Simulation summary

With r2SCAN+rVV10, we obtain for KCd4AsP2 (space group R-3m) a mean Bader effective charge QB of K of 0.78 e, a mean Bader effective charge QB of Cd of 0.56 e, a mean Bader effective charge QB of As of -0.99 e and a mean Bader effective charge QB of P of -1.02 e.

Calculations on Cu2As2O7 (space group C2/m) with r2SCAN+U yield a mean Bader effective charge QB of Cu of 1.34 e, a mean Bader effective charge QB of As of 2.89 e and a mean Bader effective charge QB of O of -1.21 e.

Calculations on Mo6NbW (space group P4/mmm) with r2SCAN yield a mean Bader effective charge QB of Nb of 0.68 e, a mean Bader effective charge QB of W of -0.19 e and a mean Bader effective charge QB of Mo of -0.08 e.

With r2SCAN, we obtain for Ca2YMg9 (space group R-3m) a mean Bader effective charge QB of Ca of 1.27 e, a mean Bader effective charge QB of Y of 1.32 e and a mean Bader effective charge QB of Mg of -0.11 e.

Calculations on BO8Pb4V (space group P2_1/c) with r2SCAN yield a mean Bader effective charge QB of Pb of 1.40 e, a mean Bader effective charge QB of V of 2.22 e, a mean Bader effective charge QB of B of 2.40 e and a mean Bader effective charge QB of O of -1.28 e.

Calculations on La2Pd9Y (space group P4/mmm) with r2SCAN yield a mean Bader effective charge QB of La of 1.47 e, a mean Bader effective charge QB of Y of 1.74 e and a mean Bader effective charge QB of Pd of -0.52 e.

With r2SCAN, we obtain for Al3Au8Cu2 (space group Cmmm) a mean Bader effective charge QB of Cu of 0.31 e, a mean Bader effective charge QB of Au of -0.84 e and a mean Bader effective charge QB of Al of 2.04 e.

With r2SCAN, we obtain for AuF4Pd (space group C2/c) a mean Bader effective charge QB of Pd of 1.53 e, a mean Bader effective charge QB of Au of 0.81 e and a mean Bader effective charge QB of F of -0.58 e.

Calculations on CaO8SnV2 (space group C2/m) with r2SCAN yield a mean Bader effective charge QB of Ca of 1.67 e, a mean Bader effective charge QB of Sn of 2.65 e, a mean Bader effective charge QB of V of 2.28 e and a mean Bader effective charge QB of O of -1.11 e.

With r2SCAN, we obtain for CaCo2P2 (space group I4/mmm) a mean Bader effective charge QB of Ca of 1.38 e, a mean Bader effective charge QB of Co of 0.06 e and a mean Bader effective charge QB of P of -0.75 e.

Calculations on Ag3FrS2 (space group P-3m1) with r2SCAN+rVV10 yield a mean Bader effective charge QB of Fr of 0.82 e, a mean Bader effective charge QB of Ag of 0.22 e and a mean Bader effective charge QB of S of -0.75 e.

With r2SCAN, we obtain for Nb3V3Sn2 (space group Pmm2) a mean Bader effective charge QB of Nb of 0.27 e, a mean Bader effective charge QB of V of 0.44 e and a mean Bader effective charge QB of Sn of -1.07 e.

With r2SCAN, we obtain for HN3Th2 (space group P3m1) a mean Bader effective charge QB of Th of 2.44 e, a mean Bader effective charge QB of N of -1.68 e and a mean Bader effective charge QB of H of 0.16 e.

Calculations on AgInS2 (space group Pmn2_1) with r2SCAN+rVV10 yield a mean Bader effective charge QB of Ag of 0.42 e, a mean Bader effective charge QB of In of 1.31 e and a mean Bader effective charge QB of S of -0.86 e.

With r2SCAN, we obtain for Bi2MgZrO6 (space group R3) a mean Bader effective charge QB of Bi of 1.91 e, a mean Bader effective charge QB of Mg of 1.76 e, a mean Bader effective charge QB of Zr of 2.62 e and a mean Bader effective charge QB of O of -1.37 e.

With r2SCAN, we obtain for SrCO3 (space group P21/m) a mean Bader effective charge QB of Sr of 1.70 e, a mean Bader effective charge QB of C of 2.34 e and a mean Bader effective charge QB of O of -1.35 e.

With r2SCAN+rVV10, we obtain for AtSSr (space group C2/m) a mean Bader effective charge QB of Sr of 1.53 e, a mean Bader effective charge QB of S of -0.83 e and a mean Bader effective charge QB of At of -0.70 e.

With r2SCAN+rVV10, we obtain for AuHgI3 (space group P-1) a mean Bader effective charge QB of Hg of 0.45 e, a mean Bader effective charge QB of Au of 0.02 e and a mean Bader effective charge QB of I of -0.15 e.

With r2SCAN, we obtain for As2BaO6 (space group C2/c) a mean Bader effective charge QB of Ba of 1.71 e, a mean Bader effective charge QB of As of 2.80 e and a mean Bader effective charge QB of O of -1.22 e.

With r2SCAN, we obtain for Cl2MgO2Sr2 (space group I4/mmm) a mean Bader effective charge QB of Sr of 1.59 e, a mean Bader effective charge QB of Mg of 1.74 e, a mean Bader effective charge QB of O of -1.60 e and a mean Bader effective charge QB of Cl of -0.85 e.

Calculations on Y2MgAu4Al3 (space group P-4m2) with r2SCAN yield a mean Bader effective charge QB of Y of 1.78 e, a mean Bader effective charge QB of Mg of 1.55 e, a mean Bader effective charge QB of Au of -2.48 e and a mean Bader effective charge QB of Al of 1.60 e.

Calculations on BaCuInF7 (space group C2/c) with r2SCAN+U yield a mean Bader effective charge QB of Ba of 1.77 e, a mean Bader effective charge QB of Cu of 1.42 e, a mean Bader effective charge QB of In of 2.19 e and a mean Bader effective charge QB of F of -0.77 e.

With r2SCAN, we obtain for Ag2Sc5 (space group Ibam) a mean Bader effective charge QB of Sc of 1.18 e and a mean Bader effective charge QB of Ag of -2.96 e.

With r2SCAN, we obtain for Ni5RhZn4 (space group P4/mmm) a mean Bader effective charge QB of Ni of -0.15 e, a mean Bader effective charge QB of Rh of -0.17 e and a mean Bader effective charge QB of Zn of 0.23 e.